Simulation summary

With LDA, we obtain for Cd2Mn2SeTe3 [No. 156] (on the lattice of Cd2Zn2SeTe3) a near-Fermi-level density of states (DOS, window half-width ≈ 0.2 eV) of 0.317 states/eV per atom, a spin polarization near the Fermi level of -82.14 % and a highest spin moment of any atom of 4.162 μ_B.
Calculations on kotulskite (PdTe) (+1.2% biaxial strain in the (10-10) plane) with GGA-PBEsol yield a near-Fermi-level density of states (DOS, window half-width ≈ 0.2 eV) of 0.509 states/eV per atom, a ⟨vF⟩ of 5.812 10⁵ m/s, a Drude ħω_p (rms average over x, y and z) of 5.837 eV, an orientation-averaged ρλ product of 10.53 10⁻¹⁶ Ω m², a total energy per atom referenced to zero strain of 2.183 meV/atom and an average in-plane stress (σxx + σyy)/2 (tensile > 0) of 1.345 GPa.
With MS-PBEl, we obtain for Cr3Si-type V3Pt (+2.4% biaxial strain in the (001) plane) a near-Fermi-level density of states (DOS, window half-width ≈ 0.2 eV) of 1.365 states/eV per atom, a total energy per atom referenced to zero strain of 20.79 meV/atom and an average in-plane stress (σxx + σyy)/2 (tensile > 0) of 9.890 GPa.
Calculations on calcium gold arsenide (CaAuAs) [No. 109] with mBEEF yield a near-Fermi-level density of states (DOS, window half-width ≈ 0.2 eV) of 0.274 states/eV per atom.
With SOGGA11, we obtain for the Nb-Pt compound NbPt2 [No. 71] (-1.6% biaxial strain in the (001) plane) a near-Fermi-level density of states (DOS, window half-width ≈ 0.2 eV) of 0.503 states/eV per atom, a ⟨vF⟩ of 6.581 10⁵ m/s, a total energy per atom referenced to zero strain of 12.53 meV/atom and an average in-plane stress (σxx + σyy)/2 (tensile > 0) of -7.912 GPa.
With HSE06, we obtain for BaNiZn [P63/mmc] a near-Fermi-level density of states (DOS, window half-width ≈ 0.2 eV) of 0.511 states/eV per atom.
Calculations on 1T-TiS2 with vdW-DF-cx yield a near-Fermi-level density of states (DOS, window half-width ≈ 0.2 eV) of 0.196 states/eV per atom and a ⟨vF⟩ of 3.157 10⁵ m/s.
Calculations on Cu4SiP [No. 166] with r2SCAN+SOC yield a near-Fermi-level density of states (DOS, window half-width ≈ 0.2 eV) of 0.369 states/eV per atom.